Calculated properties

formula & symmetry & theory & average bond length from Na to its 5 closest atoms [angstrom] & average bond length from Li to its 5 closest atoms [angstrom] \\
\hline
monoclinic ordered Na0.5Li0.5Si2N3 & Cm, no. 8 & PBEsol & 2.403 & 2.339 \\